Computed values

crystal; symmetry; system; theory; remark; result
AlIn4GaTe3Se3; -; sheet, +1.5% biaxial strain in its plane; PBE; doubtful; electron affinity 4.16 eV
Mn2FePtNi12; Pmmm, No. 47; -; MACE-MPA-0 (machine-learned potential); -; "shear modulus (Hill average) 92.48 GPa; Young's modulus (Hill average) 239.4 GPa"